Computed values

Within HSE06+D3(BJ)//r2SCAN+rVV10, a 2-atom Au cluster on α-cristobalite SiO2(101) with 4.9 F per nm² (unreacted with the surface) (remark: the same calculation in r2SCAN+rVV10 missed its lab check) is found to have an energy of the heaped or upright form less the flat-lying form of -0.06 eV. Within optB88-vdW//r2SCAN+rVV10, the reaction HfCp(NMe2)3 → C11H22HfN3* + H* (by C-H scission; HfCp(NMe2)3 = (cyclopentadienyl)tris(dimethylamido)hafnium) at a full inhibitor layer of iodoethane (bound by EtI → C2H5* + I*; 2.7 per nm²), less one molecule per cell, on Cu(111) (clean surface) (1.48 nm² cell) (remark: not checked against measurements; a product has no bond to the surface, and might desorb) is found to have a final-state energy with products adsorbed, relative to reactants at infinite separation of -0.68 eV. Within HISS, interstitial F near the a-HfO$_2$/a-InGa$_3$Zn$_2$O$_8$ interface (0.1 Å into the amorphous HfO2 from interface 1, bonded to 1 Hf + 1 Zn at charge +1, bonded to 2 Hf + 1 Zn at charge -1, Fermi level at the VBM of amorphous InGa3Zn2O8, against F2 molecules) (remark: one site in one model; not checked against measurements) is found to have a defect formation energy E$_f$ for q = +1 of -2.92 eV, a defect formation energy E$_f$ for q = 0 of -1.00 eV and a defect formation energy E$_f$ for q = -1 of 0.84 eV. Within r2SCAN-D4/SMD//B3LYP-D4 with 12 explicit outer waters, the aqueous half-reaction [RuO2(OH)(H2O)2]⁺ + H2O + 2 e⁻ ⇌ [Ru(OH)5(H2O)]⁻ (remark: the method's mean absolute error on like measurements is 0.30 V; a closed shell was kept, though an open one is lower) is found to have an E⁰ vs. standard hydrogen electrode of 0.75 V. Within DD-PBE0 on HSE06 geometries, a pair made of a N self-interstitial and a B dopant on a Ga site in gallium nitride (GaN) (charge +2, spin 1/2, about Cs symmetry, nucleus: N with 2 N at 1.39 Å and 1 B at 1.45 Å, part of the defect and with the most spin) is found to have an isotropic part of the nitrogen-14 hyperfine tensor of 33.1 MHz, a ¹⁴N anisotropic hyperfine constant b (A∥ = a + 2b) of 32.5 MHz, a ¹⁴N nuclear quadrupole coupling constant of 4.09 MHz and a ∫(ρ↑ − ρ↓) dV over the atom's Voronoi cell of 0.517 electrons. Within r2SCAN-D4//PBE0-D3(BJ), the gas-phase reaction Cd(OtBu)2 → Cd(OH)(OtBu) + Me2C=CH2 (remark: not checked against measurements) is found to have a one-step enthalpy of the transition state relative to the reactants at 298 K of 225.1 kJ mol⁻¹. Within RPBE on r2SCAN geometries, vacancy-assisted Cu migration in cubic tantalum carbide (TaC) [Fm$\bar{3}$m] (on C's site, paired with a vacancy of C) (remark: not checked against measurements) is found to have a solute–vacancy binding energy (positive = attractive) of 0.08 eV. An O atom (bonded to 1 H at 1.00 Å and 2 Al at 1.77 to 1.80 Å; bonded to the added H; 1.2 Å into the amorphous Al2O3 from the interface) at interstitial H (charge +1; 0.4 Å into the amorphous Al2O3 from the interface) in a stack of all-amorphous Al$_2$O$_3$-on-SiO$_2$ stack was studied in DFT-HSE06 (remark: one small model of the interface), where its ground-state intrinsic atomic orbital charge q$_{IAO}$ of O equals -0.80 e. Within ωB97X-D3(BJ), gaseous Pd(PF3)3⁻ (doublet, anion of: tris(trifluorophosphine)palladium) is found to have a zero-point energy correction of 0.803 eV. Within r2SCAN+rVV10, the band of the Si-H stretch of SiH bonded to three Si (4 modes per cell) at the reacting site after the step Si-H* + MoCl5 → Si-MoCl4* + HCl on H–Si(100)(2×1) with one Si–H bond per dimer atom (1.2 nm² cell) (remark: not checked against measurements; this method's intensities are noisy on Si and Ge, and weak ones by twofold or more; the product may have lower forms) is found to have an out-of-plane IR intensity per cell of 17 km/mol. A vanadium dopant on a Si site in zinc blende GeSi (ordered model, charge -1, 2 unpaired electrons) was studied in DFT-PBEsol (remark: from a small supercell, whose images affect the defect strongly), where its d(V–Ge) for the 4 closest Ge atoms equals 2.43 Å and its radial force constant k$_r$ between V and each of its 4 nearest Ge neighbours equals 8.1 eV/Å². Within ωB97M-V//ωB97X-D3(BJ), gaseous IF4 (name: iodine tetrafluoride) (remark: not checked against measurements) is found to have an ionisation energy (vertical) of 11.50 eV, an ionization energy (adiabatic) of 9.68 eV, a vertical EA of 3.45 eV, an AEA of 4.77 eV and a VDE of the anion of 5.35 eV. Within rev-vdW-DF2, conversion of the ring species cyclo[CH(CH$_2$CH$_3$)CH$_2$CH$_2$CH$_2$CH$_2$]* to cyclo[C(CH$_2$CH$_3$)CH$_2$CH$_2$CH$_2$CH$_2$]* with release of H* onto Rh(111) is found to have a length of the breaking C-H bond in the transition state of 1.59 Å, an abs(ν$_{imag}$) at the TS, rigid slab of 861 1/cm, a net adsorbate charge at the transition state from Bader analysis of 0.01 e and a zero-point energy correction to the forward activation energy of -0.17 eV. Within r2SCAN on r2SCAN+rVV10 geometries, a Si atom (bonded to 4 O) of intact adsorbed Si(OEt)4 on bare (0001) surface of α-Al$_2$O$_3$ (coverage 0.73 per nm²) is found to have an initial-state Bader charge of Si (no core hole) of 3.20 e, a Si Bader charge (core-hole state, incl. hole charge) of 3.41 e and a Bader electrons gained by the adsorbate upon core-hole creation (overestimates the charge transfer) of 0.09. Within DFT-r2SCAN, w-Zn$_{0.67}$Mg$_{0.33}$O containing uncompensated V_O at 2.08% of the O sites (stress-free, one quasi-random Zn32Mg16O47 cell) (remark: the same calculation in r2SCAN+rVV10 missed its lab check) is found to have an ε∞ (E ⊥ c) of 3.74 and an electronic dielectric constant along [0001] of 3.81. Within scalar-relativistic MP2, the Na–Pb pair (neutral atoms, isolated) (lowest electronic state found, head-on collision, by centre-of-mass energy) (remark: not checked against measurements) is found to have a r$_{min}$(E = 300 eV) of 0.792 Å, a r$_{min}$(E = 1000 eV) of 0.554 Å and a r$_{min}$(E = 3000 eV) of 0.381 Å. Within scalar-relativistic LDA, an isolated pair of neutral Mg and Cu atoms (lowest electronic state found, relative to the separate atoms) (remark: not checked against measurements) is found to have a pair potential V(r) at r = 0.45 Å of 932.0 eV, a pair potential V(r) at r = 0.5 Å of 683.7 eV, a pair potential V(r) at r = 0.6 Å of 392.0 eV, a pair potential V(r) at r = 0.7 Å of 238.0 eV, a pair potential V(r) at r = 0.8 Å of 144.0 eV and a pair potential V(r) at r = 0.9 Å of 85.94 eV. An In atom (bonded to 6 O; to 5 O without the defect; 3.95 Å from the defect) at interstitial H (charge -1; as H on metal; nearest metals Ga at 1.6 Å, In at 2.1 Å, In at 2.7 Å, Zn at 3.3 Å and In at 3.4 Å) in amorphous InGaZnO4 was studied in HSE06 on r2SCAN geometries (remark: such values missed their lab check, which had only other elements; a learned potential made the glass; usually not the lowest form at this charge), where its QCC C_Q for In-115 equals -301 MHz. Within B2GP-PLYP-D3(BJ)//ωB97X-D3(BJ), the dissociative attachment process e + TaCl$_4$(OSiH$_3$) → Cl + TaCl$_3$(OSiH$_3$)⁻ in the gas phase (remark: not checked against measurements) is found to have a reaction threshold energy from thermochemistry at 0 K of 2.33 eV. one added water molecule (whole or as two hydroxyls) in amorphous In-Zn oxide (In:Zn = 5:1) (at a site beside a void where it rests at charge 0 as two hydroxyls, with O bonded to In at 2.14 Å, In at 2.16 Å, and O bonded to In at 2.29 Å, In at 2.29 Å, In at 2.34 Å) was studied in HISS (remark: a learned potential made the glass; not checked against measurements, and a related check on crystals missed; one site in one model; includes a lasting rearrangement of the glass), where its total energy of the two-hydroxyl configuration minus that of the molecular configuration equals -1.30 eV. Within r2SCAN + spin-orbit coupling + Boltzmann transport with a constant relaxation time, hexagonal YMgZn [P$\bar{6}$2m] (r2SCAN structure) (remark: the same calculation in r2SCAN missed its lab check on Hall coefficients for a constant mean free path; so anisotropic that a polycrystal's value can lie far from the mean) is found to have a 295 K ordinary Hall coeff. (low field, B along a, − for electrons, + for holes) of 1.84 ×10⁻¹⁰ m³/C, a low-field ordinary Hall coefficient R$_H$ at 295 K for B ∥ c of 16.6 ×10⁻¹⁰ m³/C and an orientationally averaged weak-field ordinary Hall coefficient at 295 K of 6.77 ×10⁻¹⁰ m³/C. HNEt2 adsorbed on amorphous HfO2 with 6.7 OH per nm² (coverage 0.84 per nm², intact) was studied in r2SCAN+rVV10 (remark: one small patch, and a learned potential made the glass), where its deformation energy of the surface equals 0.28 eV, its ΔE$_{def}$ of the adsorbate equals 0.09 eV, its interaction energy (E$_{int}$) of the distorted fragments, adsorbate and surface equals -1.79 eV and its dispersion component of the adsorption energy from the nonlocal correlation functional equals -0.54 eV. Within PBEsol + Boltzmann transport with a constant mean free path, orthorhombic RbAu$_3$Ga$_2$ [Pnma] (r2SCAN structure, axes b < c < a) (remark: not checked against measurements) is found to have a transverse orbital magnetoresistance Δρ/ρ at Bλ = 100 T nm (averaged over three axes) of 3.6 %, a transverse orbital magnetoresistance Δρ/ρ at Bλ = 1000 T nm (averaged over three axes) of 80 %, a longitudinal orbital magnetoresistance Δρ/ρ at Bℓ = 100 T nm, averaged over three axes of 2.1 % and a longitudinal orbital magnetoresistance Δρ/ρ at Bℓ = 1000 T nm, averaged over three axes of 28 %. gaseous Te(SiH3)Cl⁻ (doublet, anion of: chloro(silyl)tellurium) was studied in ωB97X-D3(BJ), where its zero-point energy correction equals 0.711 eV, its harmonic wavenumber of the lowest-frequency vibration equals 73 1/cm and its highest harmonic frequency equals 2231 1/cm. anatase TiO2 ((112) film at +3% biaxial strain, space group C2/c, the ideal anatase cell's axes a ≤ b) was studied in DFT-PBEsol (remark: the same calculation in r2SCAN+rVV10 missed its lab check; r2SCAN+rVV10 missed a lab check of how strain shifts anatase's soft mode), where its soft-mode frequency along the a axis equals 204 1/cm, its b-axis soft-mode frequency equals 204 1/cm, its soft-mode frequency along the c axis equals 309 1/cm, its fraction of the a-axis ionic permittivity due to the soft mode equals 0.50, its relative contribution of the soft mode to the lattice dielectric constant along b equals 0.50 and its relative contribution of the soft mode to the lattice dielectric constant along c equals 0.93. an Al(CH$_3$)ClI adsorbate on γ-phase TiAl(110) with Al termination was studied in r2SCAN+rVV10//rev-vdW-DF2 (remark: the same calculation in rev-vdW-DF2 missed its lab check; some starts fell apart, so it may be short-lived; the slab's lower magnetic state isn't used), where its adsorption energy E$_{ads}$ (negative = bound) equals -1.95 eV and its formation energy with Al(s), CH$_4$(g), HCl(g), HI(g) and H$_2$(g) as reference species equals -3.38 eV. the aqueous cleavage of the Si-N bond of Si(OH)3-NH2 (a cluster model of silicon nitride) by H3PO4 with H3O⁺ (3 further explicit waters, etchant at 1 mol/L, its parts already together, associative path) was studied in ωB97M-V/C-PCM//B3LYP-D4 (remark: this method missed its lab check; ωB97M-V's Si-N barriers are far below those from measured etch rates), where its maximum Gibbs energy rise from the reactants or any minimum to a later transition state at 25 °C equals 17.6 kJ mol⁻¹ and its log₁₀(k$_{TST}$/s⁻¹) per bond (25 °C, [preassociated etchant] = 1 M) equals 9.7. A Zn atom (bonded to 4 O; 3.53 Å from the defect) at an O vacancy (charge 0; the missing O was bonded to 1 In, 1 Ga and 2 Zn; nearest metals Ga at 1.7 Å, In at 1.9 Å, Zn at 2.4 Å, Zn at 2.9 Å and Zn at 2.9 Å) in amorphous In-Ga-Zn oxide (In:Ga:Zn = 3:1:2) was studied in HSE06 on r2SCAN geometries (remark: such values missed their lab check; a learned potential made the glass; includes a lasting rearrangement of the glass), where its ⁶⁷Zn C_Q equals 12.6 MHz. a shorted capacitor of polar (Pca21) ZrO2 (001) between Si-ended CoSi2(001) electrodes (8 cation planes thick, fluorite-type CoSi2 strained to fit the film, abrupt single-domain model, polarization counted from cubic fluorite) was studied in r2SCAN+rVV10 (remark: this method missed its lab check; includes any change in the interface's bonding), where its change in electron barrier height on polarisation reversal (pointing away from the electrode minus towards it) equals 0.03 eV, its Δφ$_{Bn}$ on switching P from pointing toward the electrode to pointing away from it, scaled to the thick-film limit equals 0.03 eV and its effective screening length λ$_{eff}$ equals 0.002 Å. SiCl3 adsorbed on Mo(111) was studied in rev-vdW-DF2 (remark: some starts fell apart, so it may be short-lived), where its shortest Cl–Mo bond length between adsorbate and surface equals 2.63 Å, its shortest Si–Mo bond length between adsorbate and surface equals 2.35 Å and its Cl–Si bond length in the adsorbate equals 2.20 Å. Within a collision-limit estimate on r2SCAN-D4//PBE0-D3(BJ), the gas-phase reaction Se(CF3)Cl → SeCl + CF3 (remark: not checked against measurements) is found to have a common logarithm of an upper bound on the high-pressure-limit rate constant in s⁻¹ at 200 °C of -7.3, a common logarithm of an upper bound on the high-pressure-limit rate constant in s⁻¹ at 300 °C of -2.8 and a common logarithm of an upper bound on the high-pressure-limit rate constant in s⁻¹ at 400 °C of 0.3. Within rev-vdW-DF2, cyclo[CH(SiI2)CHCHCHCH] adsorbed on Ni/Si-terminated NiSi(111) (remark: this method missed its lab check) is found to have a formation energy relative to HI(g), SiH$_4$(g), CH$_4$(g) and H$_2$(g) of 1.78 eV.